{"formula": "Re2SSeTe2", "sg": "P3m1", "xc": "rev-vdW-DF2", "computed bandgap energy [eV]": 0.00}